Simulation summary

Compound; Symmetry; Case; Theory; Remark; E_f [eV/atom]; experiment
GaInAsBi; R3m; -; PET-OMAD-S (machine-learned potential); -; -0.07; -
ordered Pd2Si0.5Ge0.5; P-6m2; -; DFT-r2SCAN; -; -0.43; -
P4As; I4/mmm; -; MACE-MPA-0 (machine-learned potential); -; 0.37; -
PdIr3Ge2Si2; Pm; -; DFT-PBEsol; -; -0.57; -
ordered PbTe0.75Se0.25; R3m; -; DFT-PBEsol; -; -0.40; -
ordered PbHf0.5Ti0.5O3; Amm2; -; DFT-PBEsol; -; -2.53; -
Ga7P2As5; R3m; -; DFT-PBEsol; -; -0.34; -
ordered W0.375Mo0.625N; Pmm2; Pmm2-ordered, unlike-pair fraction 44%; r2SCAN+SOC; doubtful: it includes the strain energy of another functional's geometry; -0.40; -
RuCo; R-3m; -; vdW-DF-cx; "not the ground state; doubtful: it includes the strain energy of another functional's geometry"; 0.19; -
HfZr2GeO8; Cm; -; SevenNet-0 (machine-learned potential); -; -2.94; -
TiNbSi2; Pmmm; -; DFT-PBE; -; -0.44; -
CdBi2O6; P4_2/mnm; -; MACE-MPA-0 (machine-learned potential); -; -1.03; -
CuHgI4; P-4m2; -; vdW-DF2; -; -0.57; -
Al2SiO5; Cmcm; -; DFT-PBEsol; -; -2.95; Al2SiO5 (sillimanite, Pnma): formation enthalpy -619.8 kcal/mol (298 K)
Ge3Si5; P3m1; -; revPBE; doubtful: it includes the strain energy of another functional's geometry; 0.03; -
Pt3Se4Te2; P3m1; -; optB88-vdW; -; -0.29; -